* Sc₃Ru₃SiSb₂ [P6̄2m, hexagonal]: r2SCAN meta-GGA shear elastic modulus 73.1 GPa, E 187 GPa, Poisson coefficient 0.28, ρ 7.44 g/cc, K 143 GPa, universal elastic anisotropy (A_U) 0.06
* La₃PtSe₂ [Immm, orthorhombic]: r2SCAN+rVV10 5d orbital population per La atom (occupied states) 2.0, normalized first moment of the occupied La 5d projected density of states about E_F -2.83 eV, 4f orbital population per La atom (occupied states) 0.2, normalized first moment of the occupied La 4f projected density of states about E_F -2.72 eV, 5d orbital population per Pt atom (occupied states) 8.8, normalized first moment of the occupied Pt 5d projected density of states about E_F -3.69 eV
* RbHSeO₄ [P1, triclinic]: r2SCAN shifted to the HSE06 gap n (λ = 589 nm, E at 23° to b) 1.59, RI at 589 nm (35° from the c axis) 1.60, refractive index at 589 nm for light polarized at 53° to a 1.62
* Sr2Ge2Sb [P4/mbm]: r2SCAN+rVV10 orbital-resolved DOS at E_F for Sr 4d (eV⁻¹ per Sr atom) 0.16, orbital-resolved DOS at E_F for Ge 4s (eV⁻¹ per Ge atom) 0.031, orbital-resolved DOS at E_F for Ge 4p (eV⁻¹ per Ge atom) 0.28, orbital-resolved DOS at E_F for Sb 5s (eV⁻¹ per Sb atom) 0.048, orbital-resolved DOS at E_F for Sb 5p (eV⁻¹ per Sb atom) 0.22
* Y₃In₂Al [Cmmm, orthorhombic]: r2SCAN meta-GGA interband contribution to ε_2 at 3 eV 12, interband contribution to ε_2 at 5 eV 5.1
* Cu2GaAlTe4 [I-42m]: r2SCAN+rVV10 3d orbital population per Cu atom (occupied states) 9.8, centre of gravity of the occupied Cu 3d states with respect to the top of the valence band -2.36 eV, 4s orbital population per Ga atom (occupied states) 1.2, centre of gravity of the occupied Ga 4s states with respect to the top of the valence band -7.52 eV, 4p orbital population per Ga atom (occupied states) 1.9, 3p orbital population per Al atom (occupied states) 1.8
* InS [P6₃/mmc, hexagonal]: r2SCAN+rVV10 B/G 1.76, longitudinal speed of sound 3.38 km s⁻¹, v_t 1.92 km s⁻¹, average sound velocity 2.14 km s⁻¹, Debye temperature (Θ_D) 214 K, κ_min 0.46 W/m·K
* CeAl₂CmO₆ [Imm2, orthorhombic]: r2SCAN+U spin splitting between the valence band edges 1.68 eV, conduction band edge splitting ΔE_c between spin channels 0.12 eV
* CoNi₂RhIr [P2₁/m, monoclinic]: r2SCAN meta-GGA C46 12.9 GPa
* C28H24N2O2S [C2]: HSE06 hybrid DFT computed band gap 4.60 eV
* Sc₃Ga₂ [I4/mcm, tetragonal]: r2SCAN meta-GGA average net Bader charge per Sc atom 1.42 e, average net Bader charge per Ga atom -2.13 e
* Ti₆AsN₄ [Cmcm, orthorhombic]: r2SCAN meta-GGA CIE L* 82, color coordinate a* -1, CIE 1976 b* coordinate 4, C* (CIELAB color) 4
* TaMo₅ [C2/m, monoclinic]: r2SCAN meta-GGA shear elastic modulus 120 GPa, E 311 GPa, Poisson coefficient 0.30, ρ 11.4 g/cc, K 262 GPa, universal elastic anisotropy (A_U) 0.24
* Hf₂ZrZn [P4mm, tetragonal]: r2SCAN meta-GGA σ_abs/V for a small spherical nanoparticle in water at λ = 400–700 nm 17 μm²/μm³, σ_abs/V for a small spherical nanoparticle in water at λ = 700–1350 nm 4.7 μm²/μm³
* Ba₅In₃Ga₂Sn [P6̄m2, hexagonal]: r2SCAN meta-GGA (remark: metallic, and in good metals electrons carry most of the heat) B/G 1.65, longitudinal speed of sound 3.15 km s⁻¹, v_t 1.82 km s⁻¹, average sound velocity 2.03 km s⁻¹, Debye temperature (Θ_D) 186 K, κ_min 0.36 W/m·K
* BaAg3Ga [Imma]: r2SCAN meta-GGA D(E_F) 0.37 per eV per atom
* C10H17NO6 [P21]: r2SCAN+rVV10 electron DOS effective mass 16 m0, conduction band effective density of states N_c at 300 K 1.6e+21 per cm³, splitting between the lowest and second-lowest conduction bands 0.00 eV, hole eff. mass 16 m0, m_h* (DOS) 8.5 m0, valence-band effective DOS at 300 K 6.2e+20 per cm³
* Li₂RuCdH₆ [Cm, monoclinic]: r2SCAN meta-GGA volume 13.4 Å³ per atom
* MgAu₃Ge [P1̄, triclinic]: r2SCAN meta-GGA enthalpy of formation -0.20 eV per atom
* ScCu₄Zn₈ [I4/mmm, tetragonal]: r2SCAN meta-GGA σ_abs/V for a small spherical nanoparticle in water at λ = 400–700 nm 19 μm²/μm³, σ_abs/V for a small spherical nanoparticle in water at λ = 700–1350 nm 3.1 μm²/μm³
* La₄PdIn₁₂ [Im3̄m, cubic]: r2SCAN meta-GGA free-carrier plasma energy without interband screening 3.27 eV, lowest volume plasmon energy E_p 11.75 eV, negative of the ratio of the real to the imaginary part of the permittivity at 633 nm 0.62, solar absorptance α_s (opaque) 32 %, daylight transmission at 10 nm thickness 21 %, avg. Im ε_inter for λ from 800 to 2500 nm 54
* SrGa [Cmcm, orthorhombic]: r2SCAN meta-GGA volume 31.4 Å³ per atom
* Ti₃Co₄Ge₄ [Immm, orthorhombic]: r2SCAN meta-GGA ρλ along the worst axis 120 ×10⁻¹⁶ Ω m²
* Cs₃Sr₂CaCl₉ [P3̄m1, trigonal]: r2SCAN+rVV10 shifted to the HSE06 gap photon energy at which the direct absorption coefficient reaches 1 μm⁻¹ 6.76 eV, computed optical absorption onset relative to E_g 0.22 eV, photon energy at which the direct absorption coefficient reaches 10 μm⁻¹ 7.39 eV, direct optical absorption coefficient α at λ = 589 nm 0.00 per μm, limiting efficiency of a 0.5-micrometre-thick solar cell based on the direct absorption spectrum 0.0 %